Calculations on a (10-1)-oriented surface of Ca3 Mg1 Ni8 O16 [Pm, No. 6] with r²SCAN yield an E_surf of 1.37 J m-2.